Computed values

compound & space group & functional & result \\
\hline
hexagonal CsYO$_{2}$ & P6$_{3}$/mmc & r2SCAN+rVV10 & enthalpy of formation -2.97 eV atom⁻¹ \\
Si: the Si(001) surface with 1 Ge, 4 O and 1 H added, and 1 Si removed, structure ab68f4 & - & PBEsol & energy relative to the initial configuration -0.10 eV \\